Calculated properties

According to r²SCAN+rVV10, Y₅PTe₅ in C2/m has a compression modulus of 57 GPa. At the DFT-r2SCAN level, Rh₂AlSi in Cmcm shows a compression modulus of 208 GPa. According to DFT-r2SCAN, Pd₈Zn in I4/mmm has a compression modulus of 181 GPa. At the DFT-r2SCAN level, Zr3Bi in I-4 shows a compression modulus of 101 GPa. According to r²SCAN+rVV10, Ba2ZnP2 in Ibam has a compression modulus of 47 GPa. At the DFT-r2SCAN level, Hf2CN in P4/mmm shows a compression modulus of 266 GPa. According to DFT-r2SCAN, Y2Rh3Ir in R-3m has a compression modulus of 179 GPa. At the r²SCAN+U level, MnPtO₄ in P2₁/c shows a compression modulus of 233 GPa. According to DFT-r2SCAN, Y₃GaC₃ in Pmma has a compression modulus of 88 GPa. At the r²SCAN+rVV10 level, ordered Sn₀.₂₅Ge₀.₇₅S in Pm shows a compression modulus of 31 GPa. According to DFT-r2SCAN, IrCuSn2 in P-3m1 has a compression modulus of 115 GPa. At the r²SCAN+rVV10 level, BaSrNiIr in R3m shows a compression modulus of 27 GPa.